Simulation summary

Pca21-phase HfO2 doped with 3.12% Al and 3.12% Y (cation-site basis) and containing 1.56% compensating O vacancies (O-site basis), fully relaxed, one Hf30AlYO63 special quasirandom structure (SQS), single-domain, x_1 along the long axis and x_3 along P, with P referenced to fluorite; DFT (LDA) (remark: not checked against measurements); piezoelectric coefficient e33: -1.49 C/m²; piezoelectric coefficient e31: -1.36 C/m²; piezoelectric coefficient e32: -1.36 C/m²; piezoelectric coefficient e15: -0.14 C/m²; piezoelectric coefficient e24: 0.75 C/m²
polar orthorhombic (Pca21) Hf0.5Zr0.5O2 with Sc on 12.5% of the cation sites and W on 6.25% of the cation sites, stress-free, one quasi-random Hf13Zr13Sc4W2O64 cell, single domain, axis 1 the long one and 3 along the polarization as counted from fluorite; DFT-r2SCAN (remark: not checked against measurements); piezoelectric coefficient e33: -1.71 C/m²; piezoelectric coefficient e31: -2.70 C/m²; piezoelectric coefficient e32: -1.91 C/m²; piezoelectric coefficient e15: -0.49 C/m²; piezoelectric coefficient e24: 0.55 C/m²
HfO2:Se in the polar Pca21 orthorhombic phase, 6.25% anion-site substitution, no applied stress, Hf32O60Se4 model cell, single-domain crystal, axis convention: 1 the longest axis, 3 parallel to P on the fluorite-referenced branch; r2SCAN+rVV10 (remark: not checked against measurements); piezoelectric coefficient e33: -1.55 C/m²; piezoelectric coefficient e31: -1.12 C/m²; piezoelectric coefficient e32: -0.66 C/m²; piezoelectric coefficient e15: -0.09 C/m²; piezoelectric coefficient e24: 0.44 C/m²
polar orthorhombic (Pca21) ZrO2 with Sc on 6.25% of the cation sites and Cl on 3.12% of the anion sites, stress-free, one quasi-random Zr30Sc2O62Cl2 cell, single domain, axis 1 the long one and 3 along the polarization as counted from fluorite; DFT-PBEsol (remark: not checked against measurements); piezoelectric coefficient e33: -1.74 C/m²; piezoelectric coefficient e31: -1.73 C/m²; piezoelectric coefficient e32: -1.88 C/m²; piezoelectric coefficient e15: -0.31 C/m²; piezoelectric coefficient e24: 0.69 C/m²